Computed values

[PET-OMAD-S (machine-learned potential)] HgAu2SiSSe3 (Cm): heat of formation = -0.15 eV atom⁻¹
[hybrid DFT (HSE06)] Fe3VSe4 (P-43m) (remark: doubtful): calculated energy band gap = 0.80 eV
[SevenNet-0 (machine-learned potential)] GaLiSSe (I2_12_12_1), (010) plane strained biaxially by -3%, remaining dimensions unchanged: strain-induced change in total energy = 10.74 meV atom⁻¹, average in-plane normal stress (+ tensile, − compressive) = -2.747 GPa
[SevenNet-l3i5 (machine-learned potential)] Sn2AgMgSr (I-4m2), [001] axis strained uniaxially by +1.5%: min. optical phonon freq. at Γ (imag. as negative) = 20.41 1/cm
[rVV10] LiSbS (P2_1/m): V/N = 23.9 Å3/atom
[HSE06+D3(BJ)] Ti2SiPTe2 (P-4m2): min. optical phonon freq. at Γ (imag. as negative) = 83.83 1/cm
[RPA@r²SCAN] Ti2YN3 (I4/mmm): heat of formation = -1.61 eV atom⁻¹
[PET-OMat-S (machine-learned potential)] ordered InAs0.25Sb0.75 (Pmm2), (001) biaxial strain, ε = -1%: strain-induced change in total energy = 1.079 meV atom⁻¹, average in-plane normal stress (+ tensile, − compressive) = -0.508 GPa
[hybrid DFT (HSE06)] MoMg3P4 (Pmn2_1), [100] axis strained uniaxially by +1%: cell parameter a = 8.217 Å, unit-cell edge length b = 7.044 Å, lattice constant c = 6.533 Å, crystallographic density D_x = 2.571 g/cc, average distance from each atom to its closest neighbor = 2.373 Å, minimum first-shell distance around Mg = 2.537 Å
[DFT (PBEsol)] Ba3In2P4 (C2/c) (remark: doubtful): average high-frequency dielectric constant = 10.09, direction-averaged n(0) = 3.177
[r²SCAN+rVV10] AuCoPd2As2 (P-4m2): V/N = 15.7 Å3/atom
[DFT (PBEsol)] ordered Sr0.5Ca0.5 (R-3m): heat of formation = 0.02 eV atom⁻¹
[MACE-MPA-0 (machine-learned potential)] ZnMoV2 (P4/nmm): min. optical phonon freq. at Γ (imag. as negative) = 56.94 1/cm
[MEAM (force field)] A15 iron (Pm-3n), (001) biaxial strain, ε = -1.2%: strain-induced change in total energy = 3.942 meV atom⁻¹, average in-plane normal stress (+ tensile, − compressive) = -4.505 GPa
[DFT (PBEsol)] NiCu5Pt2 (I4/mmm), (100) biaxial strain, ε = -2% (remark: without LO-TO splitting): highest phonon wavenumber at q = 0 (without LO–TO splitting) = 283 1/cm
[PET-OMat-S (machine-learned potential)] RhIrCu6 (P4/mmm): bulk modulus = 172 GPa